Simulation summary

bare Co(0001), surface Co atom (bonded to 9 Co, and to O of the adsorbate; 0.1 Å above the adsorbate-free surface's top heavy atom; one of 2 alike) beside intact adsorbed acetic acid, coverage 1.19 per nm² by PBEsol ΔSCF on r²SCAN+rVV10 geometries (remark: its calibration, in a metal, may not carry over; about the mean of a spin-split line) => Co 2p3/2 core-level binding energy (CLBE, Fermi-level reference, aligned to one measured peak) 778.11 eV